## intermediate along the IrCl(CO)3 + Si2Cl6 → Ir(SiCl3)(CO)3 + SiCl4 silylation pathway in the gas phase, S = 0, its only reacting bonds being the original Ir–Cl and the newly formed Ir–Si
ωB97X-D3(BJ) results
Ir–Cl separation for the bond that undergoes scission in the reaction: 2.43 Å
bond order (Mayer) of the Ir–Cl bond broken on going from reactants to products: 0.72
scissile Si–Si bond distance: 3.43 Å
Mayer bond order of the Si-Si bond cleaved in the reaction: 0.06
Ir–Si separation for the bond created by the reaction: 2.35 Å
MBO(Ir–Si) for the bond formed during the reaction: 0.75